[GGA-PBEsol] rhombohedral perovskite lanthanum aluminum oxide, diffusion of interstitial Ca, path: the lowest for long-range travel along one line, charge +2 (remark: an unconfirmed saddle; not checked against measurements): E_mig = 1.38 eV
[rev-vdW-DF2//r²SCAN+rVV10] initially bare hexagonal La2O3(0001) after adsorption of 1.7 HBr per nm², removal of one surface atom as H2O(g), surface unit cell of 1.20 nm² (remark: not checked against measurements; an upper bound): energy of removal at the most favourable site found, using surface ligands where any are needed = 1.39 eV
[r²SCAN] Pt at the Ru(0001)/bcc Ta(110) coincidence interface, Γ = 1/0.76 atoms/nm², 6:5 interface supercell, twisted by 19.5°, Ta lattice strained 0.2% and -1.8% (remark: not checked against measurements; an idealized interface, with no sites tried inside the Ta; the conductor would break within itself first): energy of segregation to the free tantalum fracture surface from substitutional solution in bulk ruthenium (negative when exothermic) = -1.53 eV
[harmonic transition-state theory on RPBE//rev-vdW-DF2] step CH3CH(CH3)OH* → CH3CH(CH2)OH* + H* on p-cymene-precovered Ru(0001) (0.6 p-cymene/nm²), 1.59 nm² cell, cymene: p-cymene (remark: may be too fast, as any rise to the separated fragments isn't counted; the reactant is unbound in this method, so this means little): log10 of the forward rate coefficient in s⁻¹ at 200 °C = 3.0, log10 of the forward rate coefficient in s⁻¹ at 300 °C = 4.6, log10 of the forward rate coefficient in s⁻¹ at 400 °C = 5.7
[optB88-vdW//rev-vdW-DF2] CH3CHCHC(CH3)O* dissociation to CH3CCHC(CH3)O* + H* on the RuAl(110) surface exposing both Al and Ru (remark: the same calculation in rev-vdW-DF2 missed its lab check): activation energy from the adsorbed reactant = 0.65 eV, apparent activation energy relative to the gas-phase reactant = -1.74 eV
[r²SCAN on r²SCAN+rVV10 geometries] hydroxylated (001) surface of monoclinic HfO2 with 7.6 bridging OH groups per nm², N atom (in C8H25N4Sn; bonded to 2 C and Sn; accepting an H bond from O) of reacted Sn(NMe2)4 (turned into C8H25N4Sn (with H from the slab, on Hf and O)), areal coverage of 0.95 per square nanometer (remark: other products may be lower): N Bader charge (ground state) = -1.28 e, Q_Bader of N (final state, incl. core-hole charge) = -1.19 e, Bader electron gain ΔN of the adsorbate in response to core ionization (overestimates the transferred charge) = 0.17
[HSE06] gallium(III) nitride, F interstitial defect next to Fe at the Ga position, charge -1, spin 5/2, about Cs symmetry, nucleus: Fe with 1 F at 1.95 Å and 4 N at 1.98 to 2.06 Å, part of the defect and with the most spin (remark: transition-metal guests' couplings missed their lab check; the orbital term is left out, and may be large): ⁵⁷Fe hyperfine coupling constant A_1 (principal values A_1, A_2, A_3 in order of increasing magnitude) = -17.1 MHz, principal value of A(⁵⁷Fe) with the middle absolute value = -17.3 MHz, largest-magnitude principal component of A(⁵⁷Fe) = -17.3 MHz, core-electron contribution to the iron-57 contact hyperfine constant = -28.0 MHz
[transition-state theory on rev-vdW-DF2//r²SCAN+rVV10] Cl-passivated Ge(001)-(2×1), reaction GeH4(g) + Cl* → GeH3* + HCl(g) (exchange with a surface group; the two bonds swap partners) at a surface Ge atom, surface cell area 2.56 nm² (remark: not checked against measurements): log10(rate/s⁻¹) per free site from the gas at 1 Torr, 300 °C = -7.4, log10(rate/s⁻¹) per free site from the gas at 1 Torr, 400 °C = -5.8, log10(rate/s⁻¹) per free site from the gas at 1 Torr, 500 °C = -4.6
[GGA-PBEsol] hydroxylated (0001) surface of α-Al2O3 at a bridging OH coverage of 15.3 nm⁻², band of the O-H stretch of hydrogen-bonded OH bonded to two Al and Ru (the lower in wavenumber of 2 such; one mode per cell) at the reacting site after the step O-H* + RuCp2 → O-Ru(C5H5)* + CpH, 1.4 nm² supercell (remark: the product may have lower forms): mean bond distance of the stretching bonds = 0.994 Å
[one-shot HSE06 on r²SCAN+rVV10 orbitals and geometries] slab model of the tetragonal ZrO2 (101) surface (P42/nmc, free-standing, 6 cation layers), indexed with a 3.6 × 3.6 × 5.2 Å unit cell, 1×2 lateral cell, unpassivated faces, 2 La at Zr sites plus 1 vacant O site per 91 Å² cell, dopants in the outermost cation layer (remark: the same calculation in r2SCAN+rVV10 missed its lab check; the doped film is only metastable with the dopants in the middle): ΔE_seg referenced to the film's central layers (negative if exothermic) = -1.681 eV per La
[rev-vdW-DF2] H diffusion in bulk Mo (remark: the same calculation in r2SCAN missed its lab check): activation energy for diffusion (including any defect formation energy) = 0.16 eV
[LAK on r²SCAN geometries] Na-doped ZnTe (F-43m, 6.25% of Zn sites substituted, 1.1×10²¹ cm⁻³), regular array of uncharged dopant atoms, r2SCAN+rVV10-optimized cell of the undoped host, spin-orbit effects omitted (remark: the same calculation in HSE06 missed its lab check): increase in the optical gap ΔE_g,opt = 0.437 eV, hole optical mass = 0.638 mₑ, unscreened plasma frequency = 1.55 eV
[HSE06] diamond cubic Si (Fd-3m), Au on Si's site next to interstitial vanadium (V, which isn't a vacancy), charge +1, spin 1/2, about C2v symmetry, nucleus: Au with 4 Si at 2.40 to 2.46 Å and 1 V at 2.75 Å, part of the defect, 2.75 Å from the atom with the most spin (remark: the ground state is unsure; may be spin-contaminated): Voronoi spin population of the atom = -0.285 electrons, s-projected spin magnetization within the atom's PAW sphere = 0.003 electrons, atomic p spin population ρ_p (PAW sphere) = -0.144 electrons, integrated d spin density inside the atomic PAW sphere = -0.049 electrons
[binary-encounter-Bethe (BEB) theory on G0W0 levels//ωB97X-D3(BJ)] gaseous In(dmae), name: (2-dimethylaminoethoxo)indium (remark: not checked against measurements): electron impact energy at maximum σ_ion = 76 eV
[harmonic transition-state theory on optB88-vdW//rev-vdW-DF2] RhCl(CO)2* → RhCl(CO)* + CO* on the Al/Rh-terminated RhAl(110) surface with 15.8 preadsorbed Al atoms/nm², 1.01 nm² surface supercell (remark: the same calculation in rev-vdW-DF2 missed its lab check on clean surfaces' barriers; the barrier may be far too high, as the path may not begin at the reactant's lowest pose; the saddle has no imaginary mode on a rigid slab; the surface itself rearranges; may be too fast, as any rise to the separated fragments isn't counted): log10 of the reactive sticking probability at 300 °C = 0.0
[r²SCAN+rVV10] amorphous-phase As2Se3, reaction As-Se + HCl → As-Cl + H-Se of one molecule with one As-Se bond, one bond selected for low E_TS, r = 2.42 Å, CN(attacked As) = 3 Se, CN(leaving Se) = 2 As, θ(As–Se–As) = 105° (remark: this method missed its lab check on reaction energies; a learned potential made the glass; the attacked bond doesn't fully break): ΔG_r (T = 25 °C, p_i = 1 bar for every gas) = 0.50 eV, ΔG_r (T = 400 °C, p_i = 1 bar for every gas) = 1.01 eV, ΔG_r (T = 900 °C, p_i = 1 bar for every gas) = 1.66 eV
[r²SCAN] GaN with dual cation substitution by Mg (6.25%) and Mo (2.08%) in the layered-hexagonal (h-BN-type) phase, layers held planar, fully relaxed, single Ga44Mg3MoN48 SQS (remark: not checked against measurements): energy difference from the wurtzite phase, E − E_wurtzite = 418.9 meV per formula unit
[ωB97M-V/SMD//B3LYP-D4 with 12 explicit outer waters plus a DLPNO-CCSD(T) correction found without them] aqueous half-reaction [TeOF2(OH)3]⁻ + 2 H⁺ + 2 e⁻ ⇌ [TeF2(OH)3]⁻ + H2O (remark: the method's mean absolute error on like measurements is 0.08 V): standard redox potential (vs. SHE) = 1.00 V
[r²SCAN+rVV10] amorphous InGaZnO4 with a surface OH density of 6.9 nm⁻², loss peak (mostly the bend of OH bonded to Ga and In; the higher in wavenumber of 2 such) in the infrared difference spectrum (after less before, reacting groups only, field normal to the surface, 20 cm-1 line width) of the step O-H* + O-WF5* → (O)2WF4* + HF (earlier: WF6 binds at O-H and loses F as HF), 1.2 nm² supercell (remark: not checked against measurements; one small patch, and a learned potential made the glass; the product may have lower forms): infrared (IR) absorption intensity lost per simulation cell, as for one line of the same height = 4.8 km/mol
[PBEsol ΔSCF on r²SCAN+rVV10 geometries] hydroxylated wurtzite ZnO(0001), with 5.6 bridging OH per nm², surface Zn atom (bonded to 3 O, and to F of the adsorbate; 1.2 Å below the adsorbate-free surface's top heavy atom) beside reacted NF3 (split into NO (with O from the slab, on O) and 3 × F (on Zn)), coverage 0.92 per nm² (remark: its lab check passed, but had no case like this; the slab has an unscreened polarization field; the slab's own field lowers the top's lines by roughly 0.2 eV against the substrate's; other products may be lower): ΔE_B(Zn 2p3/2) relative to the substrate line = 0.11 eV
[DD-PBE0 on HSE06 geometries] baddeleyite (zirconium oxide), Tc at the Zr position, charge 0, spin 3/2, about C1 symmetry, nucleus: Zr with 7 O at 2.06 to 2.29 Å, 3.36 Å from the atom with the most spin (remark: hardly checked against measurements for such a metal; the isotropic part lacks core polarization): ⁹¹Zr dipolar hyperfine term T (A∥ = a_iso + 2T) = -0.49 MHz
[r²SCAN+rVV10//rev-vdW-DF2] adsorbed CH3 on IrAl(110) (mixed Al/Ir termination, 15.6 Ir/nm² preadsorbed), 1.02 nm² surface supercell (remark: the same calculation in rev-vdW-DF2 missed its lab check on clean surfaces; an adsorbed state may be short-lived): adsorption energy, with more negative values meaning stronger binding = -2.31 eV, shift in adsorption energy vs. the clean surface (positive if weaker) = -0.38 eV
[LAK on r²SCAN geometries] amorphous In-Ga-O with In:Ga = 2:1, O atom (bonded to 3 In; 3.38 Å from the defect) at interstitial H (charge -1; as H on metal; nearest metals Ga at 1.6 Å, In at 2.3 Å, In at 2.9 Å, In at 3.5 Å and In at 3.6 Å) (remark: such values missed their lab check; a learned potential made the glass; usually not the lowest form at this charge; includes a lasting rearrangement of the glass): ¹⁷O QCC (C_Q) = 3.42 MHz
[LAK on r²SCAN geometries] amorphous InGaZnO_x (In/Ga/Zn molar ratio 4/1/1), Zn atom (bonded to 4 O; 3.85 Å from the defect) at an O vacancy (charge 0; the missing O was bonded to 3 In and 1 Zn; nearest metals In at 1.9 Å, In at 2.2 Å, Zn at 2.5 Å, In at 2.6 Å and Ga at 3.2 Å) (remark: such values missed their lab check; a learned potential made the glass): ⁶⁷Zn NMR quadrupolar coupling parameter C_Q = -30.9 MHz
[r²SCAN+rVV10] Janus monolayer of NbOClBr (NbOI2-type) with Cl facing up and Br facing down, undistorted form, cell fixed to the polar phase (remark: not checked against measurements): relative energy (polar phase set to zero) = 32.69 meV per 8-atom cell
[r²SCAN molecular dynamics] silicon dioxide, recoiling Si atom, α-quartz phase, one run, 35.7 eV primary knock-on atom with 4 bonds to O, 180 atoms, T = 0 K, initial velocity along [0.27 -1 0.73 -0.64] at 49° to one of its bond vectors, aimed 1.2 Å off the O atom 3.3 Å ahead: instantaneous KE of the primary recoil (t = 36.33 fs) = 2.75 eV, instantaneous KE of the primary recoil (t = 56.17 fs) = 0.16 eV, instantaneous KE of the primary recoil (t = 81.84 fs) = 0.95 eV, instantaneous KE of the primary recoil (t = 124.63 fs) = 0.69 eV, instantaneous KE of the primary recoil (t = 185.98 fs) = 1.19 eV, instantaneous KE of the primary recoil (t = 275.88 fs) = 0.21 eV
[HISS] beta-gallia, K at the Ga position, at the Ga site with 6 O neighbors (average distance 2.00 Å), spin moment 1 μB in the +1 charge state and 0 μB in the 0 charge state (remark: the same atoms are lower as another defect; such values missed their lab check): photon energy of vertical emission on electron capture at charge +1, if radiative = 2.28 eV, vertical defect-to-conduction-band transition energy, initial charge 0 = 5.02 eV
[HISS] O dangling bond (backed by one Si) with added H near the interface of SiO2 on Si(001) under 1.5% biaxial tension, within non-crystalline SiO2, 5.4 Å from interface no. 1 (remark: one site in one model; shallow levels aren't counted; a lower structure may be missing): stable charge q for E_V ≤ E_F ≤ E_C of Si = 0.00 e
[r²SCAN+rVV10] amorphous SiO_x (x = 1.75) in a supercell of composition Si40O70, one N2 molecule, most favorable site in one cell, center to nearest glass atom 3.39 Å before insertion, shortest contact after insertion 3.22 Å for N–O, no thermal motion (remark: the glass is a bond-switching model): ω_harm of the guest (highest mode, fixed host) = 2490 cm^-1, harmonic vibrational frequency of the guest's 2nd highest mode with the glass atoms frozen = 100 cm^-1, 3rd highest harmonic eigenfrequency of the guest with the glass immobilised = 80 cm^-1, harmonic wavenumber ν̃ of the 4th highest guest mode in a rigid glass matrix = 60 cm^-1, harmonic wavenumber ν̃ of the 5th highest guest mode in a rigid glass matrix = 50 cm^-1, harmonic wavenumber ν̃ of the 6th highest guest mode in a rigid glass matrix = 40 cm^-1
[r²SCAN on r²SCAN+rVV10 geometries] β-Si3N4(0001) slab terminated by 6.0 NH2 and 6.0 NH per square nanometer of surface, V atom (in C6H14O3V; bonded to 3 O, and to N of the surface) of the adsorbed product of the step N-H* + VO(OiPr)3 → N-VO(OiPr)2* + iPrOH, areal coverage of 0.67 per square nanometer (remark: the product may have lower forms): V Bader charge (ground state) = 2.13 e
[rev-vdW-DF2] CH3CH2CCH adsorbed on the Co/Si termination of CoSi2(110) (remark: this method missed its lab check on binding energies): harmonic free energy of adsorption at 10 Pa and 200 °C = -1.20 eV, harmonic free energy of adsorption at 10 Pa and 300 °C = -0.91 eV, harmonic free energy of adsorption at 10 Pa and 400 °C = -0.62 eV
[LAK on r²SCAN geometries] amorphous In-Ga-O with In:Ga = 1:2, O atom (bonded to 2 In and 2 Ga at 1.93 to 2.25 Å), non-defective cell, melt-quench realization 4 (remark: such values missed their lab check; a learned potential made the glass): ¹⁷O QCC (C_Q) = -3.38 MHz